We ran PBEsol0 on Ga6AlCN6 in C2221 (far configuration) (remark: doubtful: the moment doesn't fit the electron count, so bands are partly filled on this k-mesh) and found that its calculated largest spacing between adjacent energy levels near the Fermi level is 2.617 eV, its calculated energy gap between occupied and unoccupied states is 0.000 eV, its total magnetization of the cell is 0.667 μ_B and its maximum atom-resolved spin moment is 0.146 μ_B.

When a (110)-oriented MoP surface in I41md (thickness t = 7.9 Å) is calculated with PBEsol, the average DOS within approximately ±0.2 eV of the Fermi level is 0.813 states/eV per atom.